## Sn2Si3Ge3 (space group Cm)
vdW-DF3-opt2 results
formation energy referenced to the Cm phases of SnSi3 and SnGe3: -5.501 meV/atom